DFT results

intermetallic Nb8Mo (I4/mmm) / HSE / density of states within about 0.2 eV of the Fermi level: 1.025 states/eV per atom / elastic constant C11: 280.4 GPa / elastic constant C12: 142.2 GPa / elastic constant C13: 146.8 GPa / elastic constant C33: 281.8 GPa / elastic constant C44: -4.27 GPa
NdHI2 (R3m) / rVV10 (remark: not the ground state; doubtful) / hole mass (harmonic mean over directions): 4.519 m_e
SnSi2O6 (C222), P2 order with 67% unlike pairs / rigid-ion Morse (force field) (remark: doubtful: a label or description may not fit the structure that was computed) / energy relative to the C222 order with 67% unlike pairs: 15.92 meV/atom
Mg5SSeTe3 (R3m), +2.4% uniaxial strain along [1-100], other dimensions held / HSE / mean distance to the nearest neighbour: 2.637 Å / shortest distance from S to its first shell of neighbours: 2.450 Å / longest distance from S to its first shell of neighbours: 2.653 Å
barium chromium fluoride (BaCrF6) (Fm-3m), spins parallel / GGA-PBEsol / net magnetic moment: 0.25 μB/atom
lanthanum aluminum silicide (La2AlSi) (Amm2), -3% biaxial strain in the (010) plane / r²SCAN / density of states within about 0.2 eV of the Fermi level: 0.654 states/eV per atom / energy relative to the unstrained cell: 16.54 meV/atom / mean in-plane stress, positive in tension: -3.313 GPa
TiV2CN2 (I4/mmm) / rev-vdW-DF2 / density of states within about 0.4 eV of the Fermi level: 0.652 states/eV per atom
iridium nickel silicide (IrNiSi) (P4/nmm) / GGA-PBEsol (remark: without LO-TO splitting) / highest zone-center phonon frequency: 451 cm-1